Relaxed structures from a DFT study of B substituting for Si at the Σ3 (112)[1-10] symmetric tilt grain boundary in diamond-cubic Si

They can include metastable forms and reference structures, such as a clean host or a free molecule. Learned potentials proposed many of the starting structures, and made any amorphous part.

A periodic cell (BSi223, charge -1), relaxed in r2SCAN:
224
Lattice="11.549 9.4297 0 -3.8497 9.4297 0 0 0 31.8957" pbc="T T T"
Si 0.858 10.247 0.088
Si 8.558 10.246 0.09
Si -2.778 10.251 0.09
Si 4.923 10.251 0.092
Si 2.888 11.468 0.449
Si 10.586 11.469 0.45
Si -0.959 11.706 0.502
Si 6.742 11.706 0.504
Si 0.894 6.32 1.686
Si 4.88 6.322 1.682
Si -2.189 8.619 1.732
Si 0.267 8.619 1.741
Si 5.514 8.618 1.734
Si 7.971 8.62 1.747
Si 4.746 15.75 1.689
Si 8.73 15.751 1.683
Si -0.965 2.994 2.681
Si 2.889 3.181 2.702
Si 2.889 5.582 2.747
Si 2.884 12.424 2.68
Si 6.743 12.611 2.706
Si -0.965 5.376 2.787
Si 2.885 14.806 2.786
Si 6.741 15.012 2.752
Si 0.988 2.337 3.827
Si 0.935 11.765 3.839
Si 4.839 11.766 3.824
Si 8.638 11.766 3.845
Si -2.81 9.411 3.879
Si 0.877 9.408 3.902
Si 4.887 9.41 3.881
Si 8.582 9.409 3.911
Si 2.891 8.637 4.931
Si 6.752 18.071 4.943
Si -0.967 6.223 5.005
Si 6.732 6.223 5.005
Si 2.888 6.279 4.993
Si 6.745 15.711 5
Si -0.981 8.595 5.101
Si 6.719 8.595 5.102
Si 0.966 3.121 6.04
Si 4.816 12.548 6.036
Si 0.969 5.474 6.109
Si 4.801 5.469 6.118
Si 0.955 12.542 6.058
Si 8.662 12.543 6.066
Si 4.821 14.902 6.104
Si 8.657 14.9 6.13
Si 2.897 11.769 7.145
Si -0.947 2.35 7.166
Si 2.897 9.408 7.203
Si 10.624 9.414 7.221
Si -0.975 11.753 7.158
Si 6.726 11.753 7.154
Si -0.987 9.391 7.306
Si 6.712 9.392 7.308
Si 4.801 6.245 8.349
Si 0.965 6.261 8.332
Si 0.971 8.61 8.335
Si 8.686 8.609 8.314
Si 4.82 15.688 8.327
Si 4.781 8.595 8.425
Si 8.668 15.678 8.363
Si -2.89 8.597 8.463
Si -0.933 3.141 9.379
Si 2.87 3.117 9.364
Si 6.721 12.549 9.36
Si 2.901 12.555 9.352
Si -0.943 5.52 9.503
Si 2.874 5.485 9.474
Si 2.896 14.922 9.457
Si 6.73 14.916 9.471
Si 0.968 2.249 10.448
Si 0.967 11.732 10.376
Si 4.807 11.693 10.428
Si 8.668 11.737 10.374
Si 0.943 9.394 10.549
Si 8.682 9.393 10.522
Si 4.776 9.362 10.696
Si -2.827 9.351 10.753
Si 2.842 6.305 11.711
Si 6.758 6.286 11.704
Si 6.707 15.722 11.712
Si -0.9 6.358 11.754
Si 2.775 8.673 11.827
Si 6.805 8.655 11.766
Si 10.529 8.66 11.794
Si -0.816 8.751 12.015
Si 0.931 12.603 12.506
Si 8.672 12.627 12.497
Si 1.027 2.945 12.644
Si 4.789 12.415 12.617
Si 0.975 5.316 12.743
Si 4.793 5.493 12.712
Si 4.806 14.779 12.735
Si 8.68 14.946 12.712
Si -0.823 11.632 13.74
Si 2.774 11.826 13.723
Si 6.814 11.867 13.717
Si 10.524 11.855 13.714
B -0.254 9.601 13.91
Si 1.939 9.585 13.925
Si 7.425 9.577 13.92
Si 9.883 9.576 13.929
Si 0.995 5.251 15.072
Si 4.79 5.407 15.057
Si 4.803 14.705 15.069
Si 8.667 14.883 15.059
Si 2.943 3.938 15.429
Si -1.004 4.041 15.458
Si 2.831 13.455 15.456
Si 6.787 13.477 15.467
Si -0.789 8.724 15.769
Si 2.742 8.623 15.98
Si 6.827 8.606 16.02
Si 10.49 8.606 16.019
Si -2.814 7.465 16.316
Si 0.928 7.176 16.39
Si 8.658 7.162 16.428
Si 4.778 7.397 16.351
Si -1.032 3.113 17.606
Si 2.961 3.099 17.613
Si -0.278 10.223 17.599
Si 2.179 10.24 17.64
Si 9.883 10.246 17.648
Si 2.813 12.537 17.61
Si 6.805 12.547 17.617
Si 7.426 10.245 17.66
Si 0.943 6.268 18.595
Si 4.802 6.446 18.588
Si 4.807 15.684 18.625
Si 8.68 15.9 18.556
Si 0.963 3.862 18.657
Si 4.81 4.063 18.704
Si 4.805 13.284 18.667
Si 8.667 13.509 18.697
Si 2.847 7.1 19.73
Si 6.754 7.101 19.75
Si 6.721 16.532 19.724
Si -0.939 7.1 19.753
Si -0.882 9.454 19.775
Si 2.803 9.456 19.786
Si 6.817 9.458 19.819
Si 10.505 9.457 19.793
Si 0.959 0.8 20.822
Si 4.797 10.228 20.836
Si 0.957 3.16 20.901
Si 0.963 12.644 20.92
Si 4.806 12.586 20.911
Si 8.665 12.653 20.915
Si 0.965 10.272 20.994
Si 8.674 10.279 21.01
Si 2.876 6.317 21.945
Si 6.736 15.748 21.942
Si -0.953 3.967 22.034
Si 2.874 3.964 22.02
Si -0.961 6.322 21.971
Si 6.736 6.322 21.97
Si 2.893 13.396 22.036
Si 6.727 13.395 22.02
Si 0.969 7.113 23.068
Si 4.796 7.094 23.06
Si 8.672 7.113 23.061
Si -2.907 9.458 23.095
Si 4.788 9.456 23.103
Si 8.65 16.525 23.062
Si 0.975 9.474 23.203
Si 8.679 9.475 23.213
Si 2.878 3.178 24.244
Si -0.989 10.256 24.228
Si 6.711 10.256 24.231
Si 6.729 12.608 24.244
Si -0.959 3.189 24.266
Si 2.903 10.268 24.324
Si 10.609 10.268 24.326
Si 2.89 12.62 24.267
Si 0.974 6.315 25.275
Si 4.793 6.309 25.271
Si 4.826 15.745 25.27
Si 8.643 15.739 25.272
Si 0.97 3.948 25.392
Si 4.799 3.94 25.383
Si 4.82 13.378 25.391
Si 8.65 13.37 25.383
Si -0.968 7.123 26.304
Si 6.732 7.123 26.301
Si 2.886 7.164 26.353
Si -0.982 9.467 26.441
Si 6.718 9.467 26.442
Si 6.736 16.593 26.352
Si 2.893 9.497 26.593
Si 10.595 9.497 26.594
Si 0.992 3.14 27.636
Si 0.928 12.569 27.63
Si 4.842 12.57 27.635
Si 8.628 12.569 27.629
Si -2.819 10.204 27.722
Si 0.883 10.203 27.698
Si 4.879 10.204 27.721
Si 8.584 10.203 27.698
Si -0.965 6.24 28.435
Si 6.735 6.24 28.433
Si 2.886 6.43 28.54
Si 6.736 15.859 28.54
Si -0.965 3.92 28.658
Si 2.886 4.069 28.68
Si 2.885 13.35 28.658
Si 6.736 13.498 28.68
Si -2.811 7.002 29.665
Si 0.883 7.001 29.664
Si 4.889 7.002 29.665
Si 4.733 16.43 29.664
Si -2.195 9.292 29.873
Si 0.271 9.292 29.865
Si 5.505 9.293 29.874
Si 7.971 9.292 29.866
Si -0.963 3.999 31.011
Si 2.888 4.152 31.02
Si 2.888 13.429 31.011
Si 6.737 13.581 31.02
Si 0.916 5.402 31.424
Si 4.859 5.402 31.422
Si 4.767 14.832 31.425
Si 8.708 14.831 31.423

A periodic cell (BSi223, charge -1), relaxed in r2SCAN:
224
Lattice="11.549 9.4297 0 -3.8497 9.4297 0 0 0 31.8957" pbc="T T T"
Si -2.776 10.247 0.086
Si 0.86 10.243 0.083
Si 4.924 10.246 0.087
Si 8.559 10.243 0.083
Si 2.889 11.465 0.447
Si 10.589 11.466 0.446
Si -0.957 11.702 0.497
Si 6.743 11.702 0.498
Si 0.897 6.317 1.682
Si 4.883 6.318 1.679
Si -2.186 8.615 1.728
Si 0.27 8.617 1.737
Si 5.516 8.615 1.73
Si 7.971 8.616 1.737
Si 4.747 15.746 1.682
Si 8.732 15.748 1.678
Si -0.963 2.992 2.677
Si 2.893 3.178 2.698
Si 2.892 5.578 2.743
Si 2.888 12.421 2.679
Si 6.743 12.607 2.699
Si 6.741 15.007 2.743
Si -0.962 5.374 2.783
Si 2.888 14.803 2.784
Si 0.991 2.335 3.822
Si 0.938 11.763 3.837
Si 4.843 11.764 3.825
Si 8.638 11.763 3.837
Si -2.808 9.408 3.875
Si 0.881 9.406 3.899
Si 4.897 9.407 3.879
Si 8.582 9.405 3.898
Si 2.899 8.635 4.921
Si 6.748 18.064 4.924
Si -0.965 6.222 5.001
Si 6.736 6.221 5.004
Si 2.893 6.276 4.989
Si 6.743 15.706 4.988
Si -0.977 8.593 5.099
Si 6.73 8.593 5.105
Si 0.968 3.118 6.036
Si 4.822 12.547 6.039
Si 0.973 5.471 6.102
Si 4.805 5.468 6.118
Si 0.959 12.541 6.058
Si 8.661 12.541 6.057
Si 4.825 14.901 6.105
Si 8.654 14.898 6.117
Si -0.95 2.338 7.149
Si 2.9 11.769 7.146
Si 2.913 9.407 7.19
Si 10.61 9.406 7.195
Si -0.973 11.753 7.159
Si 6.733 11.752 7.16
Si -0.986 9.391 7.306
Si 6.731 9.39 7.315
Si 4.809 6.244 8.35
Si 0.969 6.257 8.326
Si 0.988 8.608 8.312
Si 8.7 8.608 8.343
Si 4.826 15.686 8.329
Si 8.657 15.675 8.348
Si -2.912 8.596 8.43
Si 4.796 8.595 8.42
Si -0.944 3.124 9.359
Si 2.867 3.119 9.367
Si 6.732 12.549 9.367
Si 2.907 12.556 9.355
Si -0.952 5.493 9.464
Si 2.877 5.487 9.472
Si 2.903 14.925 9.465
Si 6.732 14.917 9.479
Si 0.955 2.263 10.446
Si 0.968 11.742 10.381
Si 4.814 11.698 10.433
Si 8.674 11.732 10.394
Si 0.979 9.399 10.521
Si 8.712 9.391 10.565
Si -2.915 9.36 10.707
Si 4.815 9.366 10.689
Si -0.938 6.299 11.708
Si 2.849 6.298 11.713
Si 6.782 6.301 11.709
Si 6.716 15.731 11.718
Si -0.888 8.666 11.775
Si 2.816 8.666 11.801
Si 6.831 8.667 11.796
Si 10.523 8.667 11.913
Si 0.964 12.632 12.508
Si 8.681 12.602 12.527
Si 0.934 2.997 12.634
Si 4.821 12.434 12.617
Si 0.951 5.36 12.746
Si 4.815 5.521 12.718
Si 8.663 14.925 12.737
Si 4.824 14.792 12.753
Si 2.957 2.442 13.723
Si 2.815 11.881 13.74
Si 6.822 11.851 13.735
Si 10.498 11.816 13.791
Si -0.29 9.582 13.941
Si 2.179 9.59 13.943
Si 7.464 9.57 13.96
Si 9.948 9.492 14.18
Si 0.942 5.293 15.081
Si 4.803 5.44 15.068
Si 4.837 14.778 15.095
Si 8.628 14.939 15.09
Si 2.92 4.046 15.477
Si -1.04 4.071 15.483
Si 2.859 13.511 15.479
Si 6.783 13.479 15.464
Si -0.975 8.618 16.029
Si 2.752 8.606 16.038
Si 6.857 8.588 16.035
B 10.421 8.614 16.047
Si 8.391 16.981 16.336
Si 0.891 7.182 16.433
Si 8.833 7.3 16.394
Si 4.807 7.397 16.389
Si 9.938 10.083 17.495
Si -1.045 3.021 17.582
Si 2.943 3.116 17.627
Si 7.466 10.231 17.639
Si 6.812 12.525 17.605
Si 2.82 12.55 17.615
Si -0.292 10.246 17.653
Si 2.167 10.256 17.653
Si 8.632 15.884 18.535
Si 0.932 6.242 18.618
Si 4.809 6.437 18.61
Si 4.834 15.71 18.57
Si 0.926 3.835 18.651
Si 4.809 4.059 18.713
Si 4.822 13.299 18.653
Si 8.675 13.48 18.678
Si -0.972 7.096 19.729
Si 2.842 7.091 19.734
Si 6.781 7.097 19.731
Si 10.508 9.437 19.727
Si -0.888 9.452 19.813
Si 2.8 9.45 19.791
Si 6.827 9.454 19.794
Si 6.714 16.509 19.751
Si 0.936 0.786 20.816
Si 4.807 10.227 20.818
Si 0.949 3.145 20.899
Si 0.962 12.636 20.926
Si 4.809 12.588 20.896
Si 8.664 12.64 20.901
Si 0.969 10.265 21.011
Si 8.692 10.266 20.975
Si 2.875 6.31 21.948
Si -0.96 3.961 22.026
Si 2.868 3.956 22.015
Si -0.973 6.317 21.954
Si 6.745 6.319 21.954
Si 2.898 13.393 22.029
Si 6.729 13.382 22.016
Si 6.73 15.733 21.957
Si 4.803 7.09 23.047
Si 0.96 7.104 23.059
Si 8.67 7.106 23.065
Si -2.915 9.449 23.09
Si 4.792 9.453 23.089
Si 8.647 16.517 23.062
Si 0.978 9.465 23.213
Si 8.687 9.469 23.188
Si 2.876 3.171 24.24
Si -0.993 10.25 24.223
Si 6.719 10.247 24.216
Si 6.73 12.597 24.239
Si -0.96 3.184 24.259
Si 2.91 10.262 24.32
Si 10.606 10.262 24.32
Si 2.892 12.614 24.26
Si 0.971 6.308 25.268
Si 4.795 6.304 25.26
Si 4.824 15.739 25.271
Si 8.644 15.732 25.271
Si 0.967 3.942 25.387
Si 4.799 3.935 25.374
Si 4.821 13.371 25.386
Si 8.649 13.363 25.378
Si -0.968 7.118 26.301
Si 6.731 7.116 26.299
Si 2.886 7.158 26.342
Si 6.736 16.588 26.349
Si -0.983 9.462 26.436
Si 6.721 9.46 26.431
Si 2.896 9.492 26.588
Si 10.594 9.492 26.589
Si 0.992 3.135 27.631
Si 0.929 12.564 27.622
Si 4.843 12.565 27.63
Si 8.628 12.563 27.625
Si -2.82 10.2 27.718
Si 0.885 10.198 27.69
Si 4.883 10.199 27.714
Si 8.584 10.197 27.692
Si -0.964 6.236 28.432
Si 6.734 6.235 28.43
Si 2.887 6.425 28.531
Si 6.737 15.855 28.536
Si -0.965 3.915 28.654
Si 2.887 4.065 28.674
Si 2.885 13.344 28.653
Si 6.737 13.494 28.675
Si -2.81 6.998 29.662
Si 0.886 6.997 29.658
Si 4.888 6.998 29.66
Si 4.734 16.426 29.659
Si -2.193 9.288 29.869
Si 0.273 9.289 29.859
Si 5.506 9.288 29.868
Si 7.972 9.287 29.86
Si -0.961 3.995 31.007
Si 2.889 4.148 31.014
Si 2.888 13.424 31.006
Si 6.738 13.577 31.015
Si 0.918 5.399 31.419
Si 4.859 5.398 31.418
Si 4.767 14.827 31.419
Si 8.709 14.827 31.419

A periodic cell (BSi223, charge -1), relaxed in r2SCAN:
224
Lattice="11.549 9.4297 0 -3.8497 9.4297 0 0 0 31.8957" pbc="T T T"
Si -2.781 10.246 0.085
Si 0.855 10.243 0.083
Si 4.92 10.247 0.085
Si 8.555 10.243 0.083
Si 2.885 11.465 0.445
Si 10.584 11.465 0.444
Si -0.962 11.702 0.498
Si 6.739 11.702 0.498
Si 0.891 6.317 1.682
Si 4.877 6.318 1.678
Si -2.192 8.615 1.729
Si 0.264 8.616 1.738
Si 5.509 8.615 1.728
Si 7.965 8.616 1.737
Si 4.742 15.746 1.682
Si 8.727 15.748 1.677
Si -0.969 2.991 2.676
Si 2.886 3.177 2.7
Si 2.886 5.578 2.743
Si 2.882 12.421 2.677
Si 6.737 12.607 2.699
Si 6.736 15.008 2.743
Si -0.968 5.373 2.783
Si 2.882 14.803 2.783
Si 0.983 2.334 3.823
Si 0.933 11.763 3.837
Si 4.835 11.764 3.823
Si 8.632 11.763 3.837
Si -2.817 9.407 3.877
Si 0.876 9.405 3.899
Si 4.887 9.407 3.875
Si 8.574 9.406 3.898
Si 2.893 8.635 4.925
Si 6.737 18.065 4.93
Si -0.972 6.221 5.001
Si 6.729 6.221 5.001
Si 2.886 6.276 4.989
Si 6.735 15.707 4.989
Si -0.983 8.592 5.096
Si 6.718 8.592 5.098
Si 0.958 3.116 6.037
Si 4.813 12.548 6.037
Si 0.966 5.47 6.103
Si 4.799 5.468 6.117
Si 0.955 12.541 6.057
Si 8.652 12.541 6.058
Si 4.817 14.902 6.104
Si 8.647 14.897 6.118
Si 2.908 9.407 7.197
Si 10.592 9.406 7.204
Si -0.978 11.752 7.151
Si 2.895 11.769 7.15
Si 6.722 11.752 7.157
Si 10.589 11.768 7.154
Si -0.991 9.391 7.301
Si 6.712 9.39 7.304
Si 4.805 6.245 8.348
Si 0.963 6.256 8.326
Si 0.979 8.607 8.312
Si 8.668 8.609 8.342
Si 4.813 15.687 8.328
Si 8.649 15.674 8.35
Si -2.918 8.595 8.421
Si 4.791 8.595 8.43
Si -0.957 3.123 9.366
Si 2.867 3.122 9.355
Si 6.717 12.549 9.364
Si 2.905 12.555 9.361
Si -0.959 5.493 9.464
Si 2.875 5.488 9.471
Si 2.895 14.926 9.466
Si 6.721 14.916 9.476
Si 0.958 2.269 10.435
Si 0.96 11.74 10.378
Si 4.81 11.692 10.443
Si 8.654 11.732 10.396
Si 0.973 9.397 10.521
Si 8.646 9.392 10.565
Si -2.912 9.367 10.689
Si 4.819 9.359 10.706
Si -0.941 6.292 11.71
Si 2.857 6.3 11.711
Si 6.771 6.308 11.707
Si 6.694 15.727 11.718
Si -0.893 8.663 11.779
Si 2.813 8.666 11.798
Si 10.498 8.664 11.822
Si 6.808 8.672 11.889
Si 0.964 12.636 12.501
Si 8.636 12.597 12.533
Si 0.959 3.004 12.621
Si 4.825 12.427 12.63
Si 0.959 5.364 12.743
Si 4.82 5.522 12.729
Si 8.648 14.923 12.725
Si 4.804 14.787 12.756
Si 2.974 2.455 13.74
Si 10.502 11.849 13.737
Si 2.809 11.871 13.725
Si 6.802 11.815 13.787
Si -0.261 9.588 13.935
Si 2.206 9.582 13.948
Si 9.853 9.57 13.971
Si 7.368 9.494 14.175
Si 0.968 5.293 15.08
Si 4.85 5.522 15.084
Si 4.789 14.779 15.096
Si 8.658 14.856 15.073
Si -1.005 4.036 15.477
Si 2.967 4.089 15.478
Si 2.84 13.489 15.462
Si 6.752 13.492 15.487
Si -0.841 8.608 16.035
Si 2.888 8.617 16.03
B 6.895 8.618 16.047
Si 10.459 8.583 16.038
Si 5.079 7.56 16.337
Si 1.019 7.184 16.432
Si 8.481 7.3 16.396
Si -2.89 7.387 16.388
Si 7.375 10.083 17.503
Si -1.038 3.087 17.616
Si 2.967 3.126 17.616
Si 9.848 10.227 17.633
Si 2.205 10.253 17.64
Si 6.795 12.448 17.589
Si 2.821 12.551 17.608
Si -0.252 10.255 17.659
Si 4.852 6.483 18.544
Si 0.973 6.251 18.619
Si 4.824 13.286 18.642
Si 4.789 15.701 18.568
Si 8.654 15.837 18.601
Si 0.959 3.848 18.662
Si 4.824 4.092 18.698
Si 8.637 13.445 18.693
Si -0.938 7.086 19.743
Si 2.888 7.099 19.716
Si 6.692 16.521 19.717
Si 6.771 7.086 19.767
Si -0.88 9.449 19.808
Si 6.822 9.441 19.751
Si 10.5 9.448 19.775
Si 2.811 9.456 19.788
Si 0.948 0.792 20.822
Si 4.819 10.221 20.811
Si 0.961 3.15 20.906
Si 0.97 12.648 20.911
Si 4.809 12.582 20.89
Si 8.662 12.627 20.917
Si 0.977 10.272 21.002
Si 8.66 10.258 20.983
Si 2.893 6.315 21.934
Si 6.726 15.739 21.935
Si -0.956 3.958 22.026
Si 2.881 3.962 22.015
Si -0.956 6.315 21.965
Si 6.744 6.31 21.978
Si 2.902 13.386 22.032
Si 6.724 13.385 22.013
Si 8.647 16.517 23.048
Si 0.978 7.107 23.055
Si 4.805 7.089 23.06
Si 8.673 7.102 23.068
Si -2.91 9.45 23.092
Si 4.795 9.453 23.087
Si 0.982 9.469 23.206
Si 8.673 9.464 23.194
Si 2.881 3.173 24.238
Si 6.712 10.249 24.223
Si -0.988 10.25 24.221
Si 6.728 12.601 24.238
Si -0.959 3.183 24.258
Si 2.912 10.26 24.32
Si 10.602 10.261 24.313
Si 2.893 12.61 24.262
Si 0.978 6.309 25.264
Si 4.795 6.303 25.269
Si 4.827 15.737 25.274
Si 8.643 15.733 25.261
Si 0.97 3.942 25.384
Si 4.802 3.934 25.377
Si 4.821 13.37 25.388
Si 8.649 13.364 25.375
Si -0.966 7.117 26.292
Si 6.733 7.117 26.299
Si 2.887 7.157 26.349
Si 6.738 16.587 26.348
Si -0.981 9.462 26.434
Si 6.718 9.461 26.435
Si 2.896 9.49 26.589
Si 10.592 9.492 26.584
Si 0.992 3.136 27.628
Si 0.928 12.563 27.624
Si 4.842 12.564 27.632
Si 8.628 12.564 27.622
Si -2.82 10.2 27.713
Si 0.885 10.197 27.69
Si 4.881 10.198 27.717
Si 8.583 10.198 27.691
Si -0.965 6.236 28.426
Si 6.735 6.235 28.431
Si 2.886 6.425 28.536
Si 6.737 15.855 28.535
Si -0.965 3.916 28.651
Si 2.886 4.064 28.675
Si 2.884 13.345 28.653
Si 6.737 13.494 28.675
Si -2.81 6.998 29.659
Si 0.882 6.997 29.658
Si 4.888 6.997 29.661
Si 4.734 16.427 29.659
Si -2.196 9.289 29.866
Si 0.27 9.289 29.859
Si 5.505 9.287 29.869
Si 7.971 9.288 29.859
Si -0.964 3.995 31.005
Si 2.885 4.148 31.015
Si 2.885 13.424 31.006
Si 6.736 13.578 31.015
Si 0.914 5.398 31.419
Si 4.856 5.397 31.418
Si 4.765 14.828 31.419
Si 8.707 14.828 31.417

A periodic cell (BSi223, charge -1), relaxed in r2SCAN:
224
Lattice="11.549 9.4297 0 -3.8497 9.4297 0 0 0 31.8957" pbc="T T T"
Si -2.777 10.246 0.078
Si 0.858 10.242 0.075
Si 4.922 10.246 0.079
Si 8.558 10.243 0.076
Si 2.888 11.464 0.439
Si 10.588 11.465 0.438
Si -0.958 11.702 0.49
Si 6.741 11.701 0.491
Si 0.895 6.317 1.672
Si 4.881 6.318 1.672
Si -2.187 8.615 1.72
Si 0.269 8.617 1.728
Si 5.513 8.614 1.72
Si 7.968 8.616 1.729
Si 4.744 15.746 1.675
Si 8.73 15.748 1.671
Si -0.965 2.992 2.669
Si 2.891 3.178 2.691
Si 2.889 5.578 2.735
Si 2.885 12.421 2.67
Si 6.74 12.607 2.691
Si 6.739 15.007 2.735
Si -0.964 5.373 2.775
Si 2.885 14.803 2.776
Si 0.989 2.335 3.814
Si 0.936 11.764 3.83
Si 4.839 11.764 3.816
Si 8.635 11.763 3.829
Si -2.81 9.408 3.865
Si 0.879 9.406 3.888
Si 4.891 9.408 3.866
Si 8.578 9.406 3.888
Si 2.896 8.635 4.912
Si 6.744 18.064 4.913
Si -0.968 6.221 4.993
Si 6.733 6.221 4.995
Si 2.891 6.277 4.981
Si 6.74 15.706 4.981
Si -0.978 8.593 5.087
Si 6.722 8.593 5.089
Si 0.965 3.118 6.028
Si 0.958 12.543 6.05
Si 4.817 12.547 6.029
Si 8.656 12.541 6.049
Si 0.971 5.471 6.094
Si 4.803 5.47 6.112
Si 4.821 14.901 6.096
Si 8.651 14.898 6.11
Si -0.954 2.339 7.14
Si -0.974 11.753 7.146
Si 2.898 11.77 7.141
Si 6.726 11.753 7.15
Si 2.909 9.408 7.181
Si 10.605 9.407 7.182
Si -0.984 9.392 7.291
Si 6.718 9.392 7.294
Si 4.808 6.248 8.345
Si 0.968 6.257 8.318
Si 0.985 8.608 8.305
Si 8.684 8.607 8.312
Si 4.819 15.686 8.321
Si 8.653 15.674 8.343
Si -2.911 8.595 8.407
Si 4.79 8.6 8.412
Si -0.95 3.124 9.351
Si 2.871 3.121 9.352
Si 6.722 12.55 9.357
Si 2.906 12.557 9.352
Si -0.954 5.493 9.455
Si 2.877 5.488 9.465
Si 2.9 14.925 9.462
Si 6.725 14.916 9.472
Si 0.959 2.269 10.427
Si 0.965 11.741 10.376
Si 4.811 11.71 10.444
Si 8.663 11.737 10.384
Si 0.978 9.398 10.515
Si 8.678 9.394 10.526
Si -2.901 9.366 10.675
Si 4.805 9.374 10.681
Si -0.935 6.293 11.701
Si 2.854 6.296 11.706
Si 6.775 6.297 11.708
Si 6.701 15.722 11.716
Si -0.887 8.66 11.77
Si 2.815 8.662 11.795
Si 6.814 8.662 11.785
Si 10.515 8.657 11.808
Si 0.964 12.629 12.504
Si 8.659 12.61 12.52
Si 0.954 3 12.615
Si 4.816 12.449 12.633
Si 0.958 5.362 12.744
Si 4.813 5.518 12.725
Si 8.661 14.934 12.729
Si 4.812 14.815 12.79
Si 2.964 2.437 13.727
Si 10.506 11.843 13.748
Si 2.807 11.87 13.74
Si 6.814 11.849 13.757
Si -0.272 9.576 13.932
Si 2.194 9.579 13.942
Si 7.428 9.547 13.965
Si 9.884 9.544 13.971
Si 0.96 5.29 15.081
Si 4.815 5.446 15.075
Si 4.809 14.752 15.138
Si 8.654 14.873 15.079
Si -1.013 4.041 15.482
Si 2.934 4.043 15.479
Si 2.844 13.476 15.49
Si 6.773 13.473 15.496
Si -0.864 8.62 16.044
Si 2.789 8.627 16.052
Si 6.88 8.579 16.093
Si 10.425 8.566 16.089
Si 0.962 7.173 16.449
Si -2.903 7.405 16.41
Si 4.823 7.404 16.406
Si 8.651 7.075 16.706
Si -1.037 3.115 17.631
Si 2.955 3.12 17.631
Si -0.25 10.259 17.677
Si 2.216 10.289 17.675
Si 7.4 10.284 17.691
Si 9.862 10.258 17.674
Si 2.867 12.6 17.661
Si 6.753 12.597 17.668
Si 0.958 6.257 18.642
Si 4.883 6.445 18.631
Si 8.59 15.875 18.635
Si 0.956 3.856 18.678
Si 4.817 4.068 18.716
Si 8.656 13.498 18.718
Si 4.81 13.576 18.696
B 4.806 15.7 18.652
Si 6.975 7.011 19.644
Si 6.492 16.438 19.633
Si 2.891 7.097 19.743
Si -0.969 7.097 19.757
Si 6.841 9.389 19.815
Si 10.471 9.384 19.791
Si -0.881 9.452 19.826
Si 2.82 9.452 19.806
Si 0.926 0.766 20.821
Si 4.829 10.236 20.806
Si 0.947 3.132 20.912
Si 0.974 12.639 20.929
Si 4.817 12.614 20.862
Si 8.655 12.634 20.929
Si 0.98 10.267 21.017
Si 8.67 10.262 21.011
Si 6.768 6.317 21.905
Si 6.704 15.745 21.89
Si 2.874 3.949 22.016
Si -0.96 3.958 22.034
Si -0.964 6.316 21.972
Si 2.885 6.306 21.95
Si 2.914 13.391 22.031
Si 6.716 13.394 22.022
Si 4.827 7.092 23.016
Si 8.625 16.512 23.027
Si 0.972 7.104 23.063
Si 8.67 7.093 23.06
Si -2.913 9.443 23.095
Si 4.795 9.46 23.079
Si 0.983 9.464 23.217
Si 8.678 9.456 23.211
Si 2.879 3.168 24.241
Si -0.991 10.246 24.222
Si 6.712 10.248 24.223
Si 6.727 12.598 24.24
Si -0.96 3.18 24.264
Si 2.915 10.261 24.319
Si 10.604 10.258 24.321
Si 2.895 12.611 24.259
Si 4.806 6.308 25.237
Si 8.634 15.731 25.246
Si 0.976 6.306 25.268
Si 4.825 15.735 25.268
Si 0.97 3.939 25.386
Si 4.804 3.937 25.368
Si 4.821 13.369 25.389
Si 8.647 13.363 25.375
Si -0.975 7.114 26.283
Si 6.733 7.115 26.293
Si 2.896 7.155 26.331
Si 6.735 16.585 26.343
Si -0.983 9.458 26.433
Si 6.717 9.459 26.434
Si 2.898 9.488 26.585
Si 10.594 9.489 26.588
Si 0.993 3.132 27.629
Si 0.93 12.564 27.616
Si 4.842 12.561 27.63
Si 8.627 12.562 27.621
Si -2.82 10.197 27.714
Si 0.886 10.196 27.683
Si 4.881 10.196 27.715
Si 8.583 10.196 27.688
Si -0.968 6.234 28.418
Si 6.734 6.233 28.424
Si 2.892 6.422 28.521
Si 6.737 15.853 28.53
Si -0.965 3.914 28.648
Si 2.884 13.343 28.649
Si 2.889 4.062 28.669
Si 6.737 13.492 28.672
Si 0.885 6.996 29.643
Si -2.81 6.996 29.655
Si 4.889 6.996 29.656
Si 4.734 16.425 29.653
Si -2.192 9.286 29.863
Si 0.274 9.287 29.85
Si 5.505 9.285 29.864
Si 7.971 9.286 29.854
Si -0.962 3.995 31
Si 2.888 4.148 31.008
Si 2.887 13.423 31.001
Si 6.738 13.577 31.011
Si 0.917 5.4 31.408
Si 4.858 5.396 31.413
Si 4.766 14.826 31.413
Si 8.709 14.826 31.413
